First-principles data

Crystal & Symmetry & System & Method & Remark & Result \\
\hline
tantalum nickel boride Ta$_3$Ni$_{20}$B$_6$ & Fm$\bar{3}$m, cubic & dilute Al dopant & DFT-r2SCAN & it replaces Ta; with a chemical potential of -1.67 eV for the replaced atom & ΔH$_{sol}$ (elemental solute reference) -1.66 eV \\
tetragonal Mo5Si3 & I4/mcm & dilute Mg solute & DFT-r2SCAN & it replaces Mo; with a chemical potential of -0.31 eV for the replaced atom & ΔH$_{sol}$ (elemental solute reference) 0.63 eV \\
Sc3CoGa5 & P-62m & dilute Zr solute & DFT-r2SCAN & it replaces Sc; with a chemical potential of -1.4 eV for the replaced atom & ΔH$_{sol}$ (elemental solute reference) -1.48 eV \\
lanthanum aluminum germanide LaAlGe & I4$_1$md, tetragonal & dilute point defect $\mathrm{B_{Ge}}$ & DFT-r2SCAN & with a chemical potential of -1.18 eV for the replaced atom & ΔH$_{sol}$ (elemental solute reference) 0.18 eV \\
Heusler Co$_2$MnSi & Fm$\bar{3}$m, cubic & dilute Ga dopant & DFT-r2SCAN & it replaces Si; with a chemical potential of -1.51 eV for the replaced atom & ΔH$_{sol}$ (elemental solute reference) -0.56 eV \\
epsilon-W$_2$C & - & dilute Pt dopant & DFT-r2SCAN & it replaces W; with a chemical potential of 0.0 eV for the replaced atom & ΔH$_{sol}$ (elemental solute reference) 1.30 eV \\
C14 TiFe$_2$ & - & dilute Sn dopant & DFT-r2SCAN & it replaces Ti; with a chemical potential of -0.63 eV for the replaced atom & ΔH$_{sol}$ (elemental solute reference) -0.07 eV \\
L10 MnPd & - & dilute Ba dopant & DFT-r2SCAN & it replaces Mn; with a chemical potential of -0.74 eV for the replaced atom & ΔH$_{sol}$ (elemental solute reference) 2.90 eV \\
D023 MnPd$_3$ & I4/mmm, tetragonal & dilute Sn dopant & DFT-r2SCAN & it replaces Mn; with a chemical potential of -1.28 eV for the replaced atom & ΔH$_{sol}$ (elemental solute reference) -1.77 eV \\
CrB-type TaB & - & dilute Te dopant & DFT-r2SCAN & it replaces Ta; with a chemical potential of -1.28 eV for the replaced atom & ΔH$_{sol}$ (elemental solute reference) 6.33 eV \\
bcc Mo & - & dilute Ir dopant & DFT-r2SCAN & it replaces Mo & ΔH$_{sol}$ (elemental solute reference) 0.38 eV; heat of solution ΔH$_{sol}$ at the solubility limit 1.06 eV; ΔV -1.3 Å³ per solute atom; strongest solute–vacancy binding energy among neighboring sites 0.58 eV \\
θ-CuAl2 & I4/mcm & dilute V solute & DFT-r2SCAN & it replaces Al; with a chemical potential of 0.0 eV for the replaced atom & ΔH$_{sol}$ (elemental solute reference) 0.29 eV \\
niobium nitride NbN & Fm$\bar{3}$m, cubic & dilute Cu dopant & DFT-r2SCAN & it replaces Nb; with a chemical potential of -0.69 eV for the replaced atom & ΔH$_{sol}$ (elemental solute reference) 1.50 eV \\
gamma-TiAl & P4/mmm & dilute Ge solute & DFT-r2SCAN & it replaces Al; with a chemical potential of -0.74 eV for the replaced atom & ΔH$_{sol}$ (elemental solute reference) -0.98 eV \\
fcc Cu & - & dilute W dopant & DFT-r2SCAN & it replaces Cu & ΔH$_{sol}$ (elemental solute reference) 2.49 eV; heat of solution ΔH$_{sol}$ at the solubility limit 2.49 eV; ΔV 6.2 Å³ per solute atom; magnetic moment of the solute atom 0.2 Bohr magnetons; strongest solute–vacancy binding energy among neighboring sites -0.03 eV \\
MnP-type PdGe & - & dilute As dopant & DFT-r2SCAN & it replaces Ge; with a chemical potential of -0.11 eV for the replaced atom & ΔH$_{sol}$ (elemental solute reference) 0.17 eV \\
Zr2Cu & I4/mmm & dilute Al solute & DFT-r2SCAN & it replaces Cu; with a chemical potential of -0.38 eV for the replaced atom & ΔH$_{sol}$ (elemental solute reference) -0.61 eV \\
tungsten germanide WGe$_2$ & I4/mmm, tetragonal & dilute Ga dopant & DFT-r2SCAN & it replaces Ge; with a chemical potential of 0.0 eV for the replaced atom & ΔH$_{sol}$ (elemental solute reference) -0.37 eV \\
rocksalt HfN & - & dilute Se dopant & DFT-r2SCAN & it replaces N; with a chemical potential of -3.23 eV for the replaced atom & ΔH$_{sol}$ (elemental solute reference) 1.96 eV \\
beta-brass (CuZn) & Pm-3m & dilute Al solute & DFT-r2SCAN & it replaces Zn; with a chemical potential of -0.18 eV for the replaced atom & ΔH$_{sol}$ (elemental solute reference) -0.54 eV \\
molybdenum carbide Mo$_2$C & P$\bar{3}$1m, trigonal & dilute Pd dopant & DFT-r2SCAN & it replaces Mo; with a chemical potential of -0.02 eV for the replaced atom & ΔH$_{sol}$ (elemental solute reference) 1.23 eV \\
iron silicide Fe$_2$Si & P$\bar{3}$m1, trigonal & dilute Ga dopant & DFT-r2SCAN & it replaces Fe; with a chemical potential of -0.16 eV for the replaced atom & ΔH$_{sol}$ (elemental solute reference) 0.54 eV \\
titanium tantalum nitride TiTaN$_2$ & P4/mmm, tetragonal & dilute Al dopant & DFT-r2SCAN & it replaces Ta; with a chemical potential of -1.56 eV for the replaced atom & ΔH$_{sol}$ (elemental solute reference) -1.98 eV \\
Ruddlesden-Popper Sr$_2$IrO$_4$ & - & dilute Cu dopant & DFT-r2SCAN & it replaces Ir; with a chemical potential of -0.06 eV for the replaced atom & ΔH$_{sol}$ (elemental solute reference) 0.08 eV \\
Heusler Co$_2$MnGa & - & dilute Si dopant & DFT-r2SCAN & it replaces Ga; with a chemical potential of -0.43 eV for the replaced atom & ΔH$_{sol}$ (elemental solute reference) -1.61 eV \\
FeB-type TiSi & Pnma, orthorhombic & dilute Ba dopant & DFT-r2SCAN & it replaces Ti; with a chemical potential of -1.54 eV for the replaced atom & ΔH$_{sol}$ (elemental solute reference) 5.19 eV \\
TiCoSi & Pnma & dilute B solute on Si's site & DFT-r2SCAN & with a chemical potential of -1.37 eV for the replaced atom & ΔH$_{sol}$ (elemental solute reference) -0.46 eV \\
Sc3Mg2In & P-3m1 & dilute Cu solute & DFT-r2SCAN & it replaces Mg; with a chemical potential of -0.01 eV for the replaced atom & ΔH$_{sol}$ (elemental solute reference) -0.09 eV \\
rocksalt TiC & - & dilute point defect $\mathrm{Sr_{Ti}}$ & DFT-r2SCAN & with a chemical potential of -1.96 eV for the replaced atom & ΔH$_{sol}$ (elemental solute reference) 6.69 eV \\
Ni2Si & Pnma & dilute Al solute & DFT-r2SCAN & it replaces Si; with a chemical potential of -1.27 eV for the replaced atom & ΔH$_{sol}$ (elemental solute reference) -1.32 eV \\
intermetallic Fe$_4$Pt & I4/m, tetragonal & dilute Mn dopant & DFT-r2SCAN & it replaces Fe; with a chemical potential of -0.06 eV for the replaced atom & ΔH$_{sol}$ (elemental solute reference) 0.06 eV \\
intermetallic Ce$_3$In & Pm$\bar{3}$m, cubic & dilute Mn dopant & DFT-r2SCAN & it replaces In; with a chemical potential of -1.36 eV for the replaced atom & ΔH$_{sol}$ (elemental solute reference) 0.45 eV \\